Computed values

AuAgCo4Zr6 (space group I4/mmm) | HSE12s (remark: doubtful: it includes the strain energy of another functional's geometry) | alloy formation enthalpy from the P4/mmm parent compounds Zr3Co2Au and Zr3Co2Ag 324.7 meV atom⁻¹